Calculated properties

1. Cs2Sr3Cl8 (C2/m): DFT-HSE06 calculated bandgap 6.52 eV